Simulation summary

In2SeS2 [#109], n-type carriers by r2SCAN with spin–orbit coupling => S (900 K, doping 1e+18 cm⁻³) -479 uV/K, S (900 K, doping 1e+19 cm⁻³) -284 uV/K, S (900 K, doping 1e+20 cm⁻³) -117 uV/K
CuAg2PSe4 [#82], n-type carriers by r2SCAN with spin–orbit coupling (remark: The undoped crystal's own electrons and holes change the coefficient by 10 μV/K or more up to 10¹⁸ per cm³ at 900 K, and the second set's often at heavier doping and lower temperature too. Those values hang on the gap, and on giving electrons and holes the same relaxation time. r2SCAN usually makes a gap too narrow. HSE06 gives these bands a gap of 1.22 eV) => S (900 K, doping 1e+18 cm⁻³) -246 uV/K, S (900 K, doping 1e+19 cm⁻³) -208 uV/K, S (900 K, doping 1e+20 cm⁻³) -126 uV/K